LiTaRuSi (F-43m) by HSE06 hybrid DFT → formation energy per atom -0.65 eV per atom
LaAu₂ZnIn (No. 129) by DFT (PBEsol) (remark: doubtful) → N(E) within ~0.2 eV of EF 0.644 states/eV per atom
CoGaAl (No. 131), +1% [001] uniaxial strain by r2SCAN meta-GGA → V/N 14.6 A^3/atom
TlAgMnSnCl₆ (No. 146), cell parameters taken from TlAgMnSnBr₆ by DFT-LDA → highest spin moment of any atom 4.248 Bohr magnetons
TlCdCrF₆ (No. 149) by rSCAN (remark: doubtful: it includes the strain energy of another functional's geometry) → formation energy per atom -2.62 eV per atom
HfTi₃P₂ (No. 107) by DFT-LDA → N(E) within ~0.2 eV of EF 0.569 states/eV per atom
yttrium oxide iodide (YOI) (No. 166) by MS-B86bl → electron effective mass m* 1.24 mₑ
C₈H₉N₃O₂Se₂ (No. 2), cell parameters taken from C₈H₉N₃O₂S₂ by r2SCAN meta-GGA → calculated minimum direct band gap 2.589 eV